First-principles data

Within LAK on r2SCAN geometries, an O atom (bonded to 1 In and 2 Zn; to 2 In and 1 Zn without the defect; 3.91 Å from the defect) at an O vacancy holding one H (charge -1; as H on metal; the missing O was bonded to 1 In, 1 Ga and 1 Zn; nearest metals Ga at 1.8 Å, Zn at 2.0 Å, In at 2.5 Å, Zn at 3.0 Å and Zn at 3.3 Å) in amorphous multicomponent oxide with In, Ga and Zn cations in a mole ratio of 2:1:2 (remark: such values missed their lab check; a learned potential made the glass; it may ionize in a larger cell; metals trap two of the electrons, and in HSE06 such forms are almost never as stable as charge +1; includes a lasting rearrangement of the glass) is found to have a ¹⁷O C_Q of 3.52 MHz.

One CO2 molecule in hydrogenated amorphous silicon, with 10% H (modelled as H12Si108) (at one cell's bottleneck, in a ring of 16 Si atoms, centred 1.52 Å from the nearest atom of the undisturbed glass, closest contact C to H 1.97 Å) was studied in transition-state theory on r2SCAN+rVV10 (remark: not checked against measurements; a learned potential made the glass; for the intact gas, which may also react with the glass; uncertain by an order of magnitude or more; a real film may be far more permeable), where its cell-specific log10 permeability (mol/(m s Pa), dilute gas, T = 25 °C) equals -40.9, its cell-specific log10 permeability (mol/(m s Pa), dilute gas, T = 200 °C) equals -31.7 and its cell-specific log10 permeability (mol/(m s Pa), dilute gas, T = 400 °C) equals -26.9.

An ordered monolayer of the amine C12H27N (R-NH2 → RNH2*, R = dodecyl) on clean Mo(110) (coverage 4.77 molecules nm⁻², 1 per surface cell) was studied in BEEF-vdW on rev-vdW-DF2 geometries (remark: not checked against measurements), where its reaction energy per molecule relative to the uncoated surface and gas-phase molecules (negative = favorable) equals -1.49 eV and its work function of the bare surface equals 4.79 eV.

An O vacancy (charge +1; the missing O was bonded to 1 In and 3 Zn; nearest metals In at 1.6 Å, Zn at 1.9 Å, Zn at 2.3 Å, Zn at 2.4 Å and Ga at 3.6 Å) in melt-quenched amorphous InGaZnO4 (quench rate 270 K/ps) was studied in HSE06 on r2SCAN geometries (remark: not checked against measurements; a learned potential made the glass; this form is never the stable one in HSE06), where its standard deviation σ of the entire In, Ga and H hyperfine pattern in ESR equals 234.6 mT, its rms width of the whole ESR spectrum from In, Ga and H hyperfine coupling with the dominant nucleus omitted equals 3.4 mT and its spin participation ratio (as a fraction of a cell of about 170 atoms) equals 0.048.

Within r2SCAN+rVV10, a slab model of the orthorhombic Pca21 HfO2 (001) surface (free-standing, 6 cation layers) (polar axis along c, uptake of 2 H2O per face per 26 Å² cell, face polarity as cut) (remark: not checked against measurements; the film left that phase as it relaxed, and what it became depends on the search) is found to have an expansion (+) or contraction (−) of the 1–2 cation layer spacing relative to bulk (numbering starts at the face the polarization points toward) of -8.2 %, an expansion (+) or contraction (−) of the 2–3 cation layer spacing relative to bulk (numbering starts at the face the polarization points toward) of 11.9 %, an expansion (+) or contraction (−) of the 3–4 cation layer spacing relative to bulk (numbering starts at the face the polarization points toward) of -8.8 %, an expansion (+) or contraction (−) of the 4–5 cation layer spacing relative to bulk (numbering starts at the face the polarization points toward) of 11.9 % and an expansion (+) or contraction (−) of the 5–6 cation layer spacing relative to bulk (numbering starts at the face the polarization points toward) of -8.2 %.

the second transition state in the aqueous cleavage of the Ge-Si bond of Ge(OH)3-SiH3 (a cluster model of SiGe) by OH⁻ (3 further explicit waters, etchant at 1 mol/L, associative path; at this point: Ge-Si breaks) was studied in B3LYP-D4/C-PCM, where its distance between the central Ge and the leaving Si equals 3.548 Å and its imaginary-mode frequency ν_i (magnitude) equals 65 1/cm.

the reaction Ir(CH2CHCH2)2* + O* → Ir(CH2CHCH2)(CH2CCH2)* + OH* on Ir(111) was studied in optB88-vdW//rev-vdW-DF2 (remark: the same calculation in rev-vdW-DF2 missed its lab check; the barrier may be far too high, as the path may not begin at the reactant's lowest pose), where its reaction barrier referenced to the separately adsorbed reactants equals 1.51 eV.

N loss from TiNCl2* to give TiCl2* and N* on N/Ti-terminated TiN(100) was studied in r2SCAN+rVV10//rev-vdW-DF2 (remark: this method puts whole depositions too far uphill), where its reaction energy with each species adsorbed separately equals 2.85 eV.